Computed values

BEEF-vdW on rescaled rev-vdW-DF2 geometries predicts that Sn in place of one Al atom 4.4 Å below the Al/Ir-terminated IrAl(110) surface (remark: the same calculation in rev-vdW-DF2 missed its lab check on pure metals) has a substitutional defect formation energy with chemical potentials from solid α-Sn and solid Al of 2.89 eV.

r2SCAN+rVV10 on rescaled rev-vdW-DF2 geometries gives Sc substituting for one Co atom at a depth of 0.7 Å in Si-terminated CoSi2(111) (Sc moves off-site on relaxation) (remark: the same calculation in rev-vdW-DF2 missed its lab check on pure metals; the thin clean slab is slightly more stable with its upper planes slid; metastable, as a structure with a displaced host atom lies lower) a ΔE for host + Sc(s) → host with Sc replacing one Co + Co(s, ferromagnetic) of 0.59 eV.

BEEF-vdW on rescaled rev-vdW-DF2 geometries gives Cl in place of one Mo atom 0.7 Å below the stepped Mo(321) surface (Cl relaxes off the site) (remark: the same calculation in rev-vdW-DF2 missed its lab check on pure metals; run without spin, though it may be magnetic; metastable, as the impurity lies lower away from the site) an E_sub (Cl from HCl(g) − ½H2(g), Mo to Mo(s)) of -0.65 eV and an E_seg (vs. equivalent site 4.0 Å deep, negative when this site is preferred) of -4.69 eV.

BEEF-vdW on rescaled rev-vdW-DF2 geometries predicts that one Ni atom filling a single Mo vacancy 5.0 Å beneath the Si-terminated (112) facet of tetragonal-phase MoSi2 (remark: the same calculation in rev-vdW-DF2 missed its lab check on pure metals) has a substitution energy E_sub (Ni from FM bulk Ni, Mo to bulk Mo) of 1.87 eV.

BEEF-vdW on rescaled rev-vdW-DF2 geometries predicts that Cl in place of one Si atom in the top plane of the Ru/Si-terminated CsCl-type RuSi(110) surface (Cl moves off-site on relaxation) (remark: the same calculation in rev-vdW-DF2 missed its lab check on pure metals) has an E_sub (Cl from HCl(g) − ½H2(g), Si to Si(s)) of 0.63 eV and an E_seg (vs. equivalent site 4.2 Å deep, negative when this site is preferred) of -4.46 eV.

BEEF-vdW on rescaled rev-vdW-DF2 geometries gives Ag substituting for one Al atom at a depth of 4.0 Å in Al-terminated Al3Ti(110) (remark: the same calculation in rev-vdW-DF2 missed its lab check on pure metals) a formation energy of substitutional Ag on the Al site (referenced to the elemental solids) of 1.58 eV.

rev-vdW-DF2 predicts that Al in place of one Ru atom 2.3 Å below the stepped Ru(10-15) surface (remark: this method missed its lab check on pure metals) has a formation energy of substitutional Al on the Ru site (referenced to the elemental solids) of -1.02 eV and an E_seg (vs. equivalent site 3.9 Å deep, negative when this site is preferred) of -0.31 eV.

RPBE on r2SCAN geometries gives Rh on W's site in amorphous W64B20N16 (mean over sites) (remark: not checked against measurements; a learned potential made the glass) a site-substitution energy against elemental bulk Rh and W of -0.22 eV.